compound, symmetry, system, theory, remark, result, experiment
Y4O4TeSe, "Cmmm, orthorhombic", -, DFT-PBE, doubtful, me* 2.34 m0, -
CuZn, R-3m, "(11-20) surface, 7.8 Å film", DFT-PBE, doubtful: it includes the strain energy of another functional's geometry, surface energy per unit area 1.14 J/m2, -
CdZn4S5, Cm, "neutral Zn vacancy (site 4 of 4), 30-atom cell, from the pure elements", vdW-DF-cx, doubtful: it includes the strain energy of another functional's geometry, defect formation enthalpy ΔHf 4.07 eV, -
Hf2TiCN2, "P-3m1, trigonal", "Mn replacing Ti, 1/4 substitution", DFT-PBE, doubtful, cell parameter a 3.182 Å; cell length c 7.660 Å; mean distance between the dopant and its 6 nearest neighbours 2.202 Å; lattice volume change on a per-atom basis -1.074 %, -
Cd3S2Se, "Imm2, orthorhombic", -, Stillinger-Weber (force field), -, mean atomic volume 25.8 Å³ per atom, -
Bi2O2Se, "I4/mmm, tetragonal", "(1 0 0)-oriented surface, film 5.8 angstroms in thickness", PBE+D3(BJ), -, calculated energy gap 0.00 eV, -
Pd5Ni, "P-3m1, trigonal", -, PET-OMat-S (machine-learned potential), without LO-TO splitting, highest-frequency Γ mode without LO–TO splitting 244 cm-1, -
fcc Al, -, "substitutional In, In doping level: 3.7%", DFT-PBEsol, -, electronic DOS in a window of about ±0.4 eV centered on the Fermi energy 0.421 states/eV per atom, -
ZrHf5C6, "C2/m, monoclinic", -, PET-MAD-S 1.6 (machine-learned potential), -, Debye temperature (elastic) 543.3 K, -
Ga4AlP5, -, "(100) surface slab, t_film ≈ 9 Å, surface ∥ parent {310}_cubic, outermost Ga → B", PBE+D3, -, ionization energy 5.58 eV, -
TiAl3-type TaGa3, -, -, DFT-PBEsol, -, cell parameter a 3.792 Å; cell length c 8.658 Å; crystal density 10.41 g/cm3; average nearest-neighbor distance 2.681 Å; closest atom–atom distance 2.681 Å, "a = 3.796, c = 8.704 Å (D022)"
Zn2SeTe, "P3m1, trigonal", "(11-20)-oriented surface, film 6.2 angstroms in thickness", PET-MAD-S 1.6+D3(BJ) (machine-learned potential), -, surface energy per unit area 0.47 J/m2, -
SnGe4Si, "Imm2, orthorhombic", "(1 0 0)-oriented surface, 4.1 Å layer with hydrogen surface passivation", DFT-PBE, -, ionization energy 4.85 eV, -
Bi2Sb2Se3Te3, "Cm, monoclinic", "(0 1 0)-oriented surface, film 6.3 angstroms in thickness", DFT-PBE, -, average nearest-neighbor distance 2.743 Å; slab thickness between the outermost nuclei 4.377 Å; closest atom–atom distance 2.478 Å, -
Ge5Sn, "I-4m2, tetragonal", "(1 0 0)-oriented surface, 4.1 Å layer with hydrogen surface passivation", DFT-PBEsol, -, surface energy referenced to the bulk and molecular H2 0.363 J/m2, -
YSc2InN4, "Pmm2, orthorhombic", "neutral interstitial Ne atom, biaxially strained by +2% in the (001) plane (ordered-cell indices), supercell of 32 atoms", optB88-vdW, -, calculated largest energy gap near the Fermi level 0.966 eV; calculated gap between the highest occupied and lowest unoccupied levels 0.966 eV, -
GaBNP, "P3m1, trigonal", -, HSE06@PBE, -, calculated energy gap 1.25 eV, -
wurtzite SiC, -, -, HSE06@PBE, -, calculated largest energy gap near the Fermi level 3.202 eV; calculated gap between the highest occupied and lowest unoccupied levels 3.202 eV, band gap = 3.2 eV (2H)
NiAl2, Immm, "(001) surface, 16.0 Å film", DFT-PBE, -, vacuum work function 4.11 eV, -
Ba3B6Sn2O16, "P-1, triclinic", -, MACE-MPA-0 (machine-learned potential), -, ΔHf -2.57 eV per atom, -
SnSiGe2O8, "Pmmm, orthorhombic", -, DFT-PBEsol, -, me* 0.24 m0, -
Ge2BiSbTe5, "R3m, rhombohedral", -, rVV10, -, calculated largest energy gap near the Fermi level 0.288 eV; calculated gap between the highest occupied and lowest unoccupied levels 0.288 eV, -
Ge3Si3N8, "P-6, hexagonal", "neutral N vacancy defect (next to 2 Ge and 1 Si), vs. pure elements, 28 atoms/cell", DFT-PBEsol, doubtful: it includes the strain energy of another functional's geometry, defect formation enthalpy ΔHf 3.16 eV, -
rock-salt PbSe, "Fm-3m, cubic", "(0 0 1)-oriented surface, film 12.4 angstroms in thickness", DFT-r2SCAN, -, electron affinity 3.27 eV, PbSe (Fm-3m): electron affinity = 4.2 eV
layered Li2MnO3, -, "F replacing O (site 2 of 2), 1/18 substitution", DFT-PBEsol, -, total magnetization of the cell 1 μB; largest on-site spin moment 2.880 μB, -
HgZn3S2Te2, "Cm, monoclinic", "Br replacing Te (next to 1 Hg and 3 Zn), Br doping level: 25%", DFT-PBEsol, doubtful, b 4.088 Å; cell length c 7.089 Å; lattice volume change on a per-atom basis -0.133 %, -
CrCo3Si4, "R3, rhombohedral", "neutral Si vacancy defect (next to 6 Co, 1 Cr and 6 Si), supercell size: 32 atoms", DFT-PBEsol, doubtful, total magnetization of the cell 4.755 μB, -
Mo2SSe3, P2/m, "sheet, 2 layers", vdW-DF-cx, -, ionization energy 5.51 eV, -
TaPbS2, "P63/mmc, hexagonal", "Nb replacing Ta, Nb doping level: 12.5%", DFT-PBEsol, -, mean distance between the dopant and its 6 nearest neighbours 2.468 Å, -
K5Cl3Br2, C2/m, "(100) surface, 13.3 Å film", HSE06@PBE, -, calculated minimum direct energy gap 5.122 eV, -
Sb3GaSe4Te2, -, 2D sheet, BLYP, doubtful, electron affinity 4.38 eV, -
SnSi2O6, "C2, monoclinic", -, DFT-PBE, -, "crystal density 3.357 g/cm3; average nearest-neighbor distance 1.669 Å; cell parameter a 9.363 Å; b 4.964 Å; cell length c 5.766 Å; ∠(a, c) of the conventional cell 90.74 °", -